Within WC, tetragonal Ru₂MoNb₃ in P4/mmm (under uniaxial strain of -1.5% in the [001] direction) (remark: doubtful: the k-mesh, or the interpolation on it, may be too coarse) is found to have a density of states within about 0.2 eV of the Fermi level of 0.797 states/eV per atom.
tetragonal Cr₃Pb₂As₂O₂ in I-4m2 (biaxially strained by -3% in the (001) plane, cell otherwise fixed) was studied in TM, where its density of states within about 0.2 eV of the Fermi level equals 0.567 states/eV per atom, its spin polarisation near the Fermi level equals 56.39 % and its largest spin moment on one atom equals 3.013 μB.
Within WC, CrPd3 in I4/mmm (-0.8% biaxial strain in the (001) plane) is found to have a density of states within about 0.2 eV of the Fermi level of 1.304 states/eV per atom, a spin polarisation near the Fermi level of 54.11 % and a largest spin moment on one atom of 2.660 μB.
Within DFT-PBEsol, tetragonal Ni₃IrCa₂P₄ in P-4m2 (at p = 4 GPa) is found to have a density of states within about 0.2 eV of the Fermi level of 0.534 states/eV per atom.